crystal, symmetry, functional, remark, highest zone-center phonon frequency [cm-1], measured
BaO8PdS2, No. 12, r2SCAN, without LO-TO splitting, 1244, -
half-Heusler HfIrSb, -, r2SCAN, without LO-TO splitting, 175, -
Nb2Pd3Se8, No. 55, r2SCAN, without LO-TO splitting, 290, -
Th2S3-type titanium sesquioxide, No. 62, r2SCAN+U, without LO-TO splitting, 687, "Ti2O3 (R-3c): highest zone-centre phonon 564 cm⁻¹ (298 K, Eg mode, Raman)"
O4SbSc, No. 65, r2SCAN, without LO-TO splitting, 772, -
Zn2P2O7 (zinc diphosphate), No. 2, r2SCAN, has imaginary modes; without LO-TO splitting, 1137, -
MgO10Si4Sn, No. 130, r2SCAN, has imaginary modes; without LO-TO splitting, 1238, -
TlF3 (thallium trifluoride), No. 62, r2SCAN, without LO-TO splitting, 505, -